Calculated properties

formula	symmetry	theory	mixing energy relative to TiCoSb and TiCoAs in the F-43m structure [meV atom⁻¹]
Ti2Co2SbAs	P-4m2	MACE-MPA-0+D3(BJ) (machine-learned potential)	11.90